## CaSn$_2$O$_3$ (Pnma), isolated sheet, 2 monolayers
HISS results
VBM depth below vacuum: 5.5 eV

## AlB$_3$N$_2$P$_2$ (Cm), isolated sheet, 1L nanosheet
HSE06+D3 results
remark: doubtful
VBM depth below vacuum: 6.0 eV

## ordered Cd$_{0.4}$Hg$_{0.6}$S$_{0.4}$Te$_{0.6}$ (R3m), (11-20)-oriented surface, slab thickness = 6.6 Å
HISS results
VBM depth below vacuum: 5.9 eV

## SrLaAgSe$_3$ (P2$_1$/m), (010)-oriented surface, slab thickness = 8.5 Å
HISS+SOC results
VBM depth below vacuum: 5.7 eV

## InAl3AsSb3 (Cm), (010) surface, 8.7 Å film
r2SCAN meta-GGA results
VBM depth below vacuum: 5.2 eV

## TiSiO$_4$ (P2$_1$/c), (001)-oriented surface, slab thickness = 9.5 Å
HISS results
VBM depth below vacuum: 8.2 eV

## MgCu$_2$In$_2$S$_5$ (Cm), (010)-oriented surface, slab thickness = 7.9 Å
HLE16 results
VBM depth below vacuum: 6.4 eV

## CdGa$_2$HfO$_6$ (P-3m1), (11-20)-oriented surface, slab thickness = 5.1 Å
HSE06 hybrid DFT results
VBM depth below vacuum: 6.7 eV

## rock-salt SrS, (001)-oriented surface, slab thickness = 17.9 Å
revTPSS results
VBM depth below vacuum: 4.6 eV

## o-SiP$_2$ (Pnma), isolated sheet, 2 monolayers
DFT-LDA results
VBM depth below vacuum: 5.8 eV

## Mg$_3$MoN$_4$ (C2/m), (110)-oriented surface, slab thickness = 11.2 Å
r2SCAN meta-GGA results
VBM depth below vacuum: 4.5 eV

## GaI$_2$ (C2), (100)-oriented surface, slab thickness = 12.4 Å
r2SCAN meta-GGA results
VBM depth below vacuum: 6.7 eV